Calculated properties

crystal & symmetry & case & functional & remark & result & measured \\
\hline
AsTeBr & C2/m & - & r2SCAN+rVV10 & - & net magnetization 0.00 μB/atom & - \\
alpha-FeC$_2$O$_4$·2H$_2$O & - & - & the RPA on the spins' coupling (on r2SCAN+U's orbitals) & too small to rank the orders & FM stabilisation energy in the random-phase approximation (RPA) -4 meV per magnetic atom & - \\
GdPdZn & Pnma & (112) surface & r²SCAN & - & E$_{vac}$ − E$_F$ 3.60 eV & - \\
MnRh4Sn6 & I-42m & (110) surface & r²SCAN & - & E$_{vac}$ − E$_F$ 4.40 eV & - \\
HfCu4Si2 & P42/mnm & (111) surface & r²SCAN & - & E$_{vac}$ − E$_F$ 4.12 eV & - \\
Pr$_3$Au$_3$Bi$_4$ & I$\bar{4}$3d & - & HSE06 & 4f levels left out & theoretical E$_g$^dir 0.76 eV & - \\
RbAlP & C2/m & - & r²SCAN & - & compression modulus 32 GPa & - \\
CaPtSb & Pnma & (201) surface & r2SCAN+rVV10 & - & surface energy per unit area 1.07 J/m^2 & - \\
ScVO$_3$ & Ibca & - & HSE06 & - & E (HSE06) 236 GPa; rigidity modulus 90.5 GPa; K$_{HSE06}$ 198 GPa; isotropic aggregate Poisson's ratio 0.302 & - \\
CaAsP$_2$ & P$\bar{1}$ & - & derived from the RPA on formation and cohesion (on r2SCAN's orbitals) & - & gravimetric heat of formation (RPA, exothermic positive) 1.421 kJ/g & - \\
Ti3SnN & Pm-3m & double counting: fixed, bands: pbesol, kelvin: 600 & PBEsol+DMFT at 600 K with a fixed double counting, paramagnetic & - & paramagnetic DMFT band gap 0.0 eV; DMFT mass enhancement 1/Z 1.43; DMFT-calculated electronic heat capacity coefficient per f.u. 43.2 mJ/(mol K²); largest dynamically screened local magnetic moment along a single axis in the paramagnetic phase (DMFT) 0.42 Bohr magnetons; largest equal-time local moment ⟨m_z²⟩^(1/2) from dynamical mean-field theory (DMFT) 1.65 Bohr magnetons & - \\
O3-sodium cobalt oxide & - & no spin & r2SCAN+U & - & average volume per atom 9.3 Å^3/atom & - \\
rock-salt lead telluride & Fm$\bar{3}$m & - & r2SCAN+rVV10 & - & theoretical E$_g$^dir 1.02 eV & smallest direct gap = 0.32 eV (rocksalt, 300 K) \\
tetracalcium phosphate & P2$_1$ & - & r²SCAN & - & theoretical band-gap energy 5.13 eV & - \\
FePt$_5$ & Cmmm & - & r2SCAN+rVV10 & - & net magnetization 0.87 μB/atom & - \\
LiUO$_3$ & R3c & - & HSE06 & - & theoretical E$_g$^dir 3.72 eV & - \\
trigonal dititanium carbide & R$\bar{3}$m & (10$\bar{1}$4) surface plane & r²SCAN & - & E$_{vac}$ − E$_F$ 3.85 eV & - \\
Sr$_2$ZnTeO$_6$ & C2/m & - & AFQMC on cohesion (with the RPA's size correction) & - & cohesive energy from auxiliary-field quantum Monte Carlo 4.61 eV atom⁻¹; relative correlation contribution to the cohesive energy 44.1 % & - \\
Hf$_2$NiAl$_3$ & R$\bar{3}$m & (10$\bar{1}$1) surface plane & r²SCAN & - & surface energy per unit area 1.94 J/m^2 & - \\
BiInO$_4$ & Cmmm & - & r2SCANh & - & net magnetization 0.00 μB/atom & - \\
SrGa$_3$Cr$_9$O$_{19}$ & P6$_3$/mmc & - & r2SCAN+U & - & compression modulus 203 GPa & - \\
Ni2SnGe & Pbcm & - & r²SCAN & - & enthalpy of formation -0.22 eV atom⁻¹ & - \\
Rh3CuZn4 & I4/mmm & - & r²SCAN & - & net magnetization 0.00 μB/atom & - \\
Na2MgCl4 & Pbam & - & r2SCAN+rVV10 & - & average volume per atom 21.7 Å^3/atom & - \\